compound  space group  system  theory  remark  defect formation energy [eV]
MoTaS4  P-6m2  neutral S vacancy (V_S) (next to 3 Ta), pure-element reservoirs, 24-atom supercell  rev-vdW-DF2  -  3.1
WVS4  P-6m2  neutral Cu at an interstitial site (Cu_i), pure-element reservoirs, 24-atom supercell  PBE+D3(BJ)  -  0.0
ordered Sb2Se0.5Te2.5  -  neutral Te vacancy (V_Te) (site 2 of 3) in a sheet, pure-element reservoirs, 20-atom supercell  MACE-MPA-0+D3(BJ) (machine-learned potential)  -  1.0
Ba2TiNbO6  P4/mmm  neutral interstitial Ba (Ba_i), pure-element reservoirs, 30-atom supercell  SevenNet-0 (machine-learned potential)  -  10.4
ordered Sn0.5Ge0.5O  P4/nmm  neutral interstitial O (O_i), pure-element reservoirs, 32-atom supercell  SevenNet-0 (machine-learned potential)  doubtful: it includes the strain energy of another functional's geometry  -2.0
ordered W0.5Mo0.5Se2  P-6m2  neutral Mo vacancy (V_Mo), pure-element reservoirs, 24-atom supercell  SevenNet-0+D3(BJ) (machine-learned potential)  -  3.7
WMo3Se6Te2  P3m1  neutral Te vacancy (V_Te) (site 2 of 2), pure-element reservoirs, 36-atom supercell  PBE+D3(BJ)  -  2.3
Pd3Ru  P63/mmc  neutral Pd-on-Ru antisite, 24-atom cell, Ru-rich  revTPSS  doubtful: it includes the strain energy of another functional's geometry  -1.1